Computed values

According to G0W0 with spin-orbit coupling, Ag2MgGeO4 (space group Pc, no. 7) has a theoretical band-gap energy of 2.47 eV.
According to r2SCAN, Ba3Nb16O23 (space group Cmmm) has a B0 of 195 GPa.